Q: What does harmonic transition-state theory on optB88-vdW//rev-vdW-DF2 give for N₂H₄* → NH₂NH* + H* on EtCp-precovered Ir(211) (1.6 EtCp/nm²) (1.82 nm² cell) (remark: the same calculation in rev-vdW-DF2 missed its lab check on clean surfaces' barriers)?
A: The log10 of the forward rate constant in s⁻¹ (200 °C) is 8.3, the log10 of the forward rate constant in s⁻¹ (300 °C) is 9.1, the log10 of the forward rate constant in s⁻¹ (400 °C) is 9.6 and the log10 of the backward rate constant in s⁻¹ (300 °C, per site at unit coverages) is 1.6.

Q: What does harmonic transition-state theory on r2SCAN+rVV10//rev-vdW-DF2 give for the reaction Ru(cymene)(tmm)* + O* → Ru(cymene)* + CH2C(CH2)CH2O* on Ru(0001) precovered with 5.0 O per nm² (1.59 nm² cell, cymene: p-cymene, tmm: trimethylenemethane) (remark: the same calculation in rev-vdW-DF2 missed its lab check on clean surfaces' barriers; a lower minimum lies just before the saddle; DFT didn't follow the whole path; may be too fast, as any rise to the separated fragments isn't counted)?
A: The log10 of the forward rate constant in s⁻¹ (200 °C, per site at unit coverages) is 11.7, the log10 of the forward rate constant in s⁻¹ (300 °C, per site at unit coverages) is 12.0 and the log10 of the forward rate constant in s⁻¹ (400 °C, per site at unit coverages) is 12.2.

Q: What does harmonic transition-state theory on rev-vdW-DF2 give for the elementary step Al(CH₃)F* + * → AlF* + CH₃* on Rh(100) (remark: this method missed its lab check on barriers; no saddle was found on the path)?
A: The log10 of the forward rate constant in s⁻¹ (200 °C) is 12.9, the log10 of the forward rate constant in s⁻¹ (300 °C) is 13.0, the log10 of the forward rate constant in s⁻¹ (400 °C) is 13.1 and the log10 of the backward rate constant in s⁻¹ (300 °C, per site at unit coverages) is 8.0.